First-principles data

Formula & Symmetry & Functional & Lattice constant a [angstrom] & Length of lattice vector c [angstrom] \\
\hline
HfSSe & P3m1 & PBE+D3(BJ) & 3.659 & 23.67 \\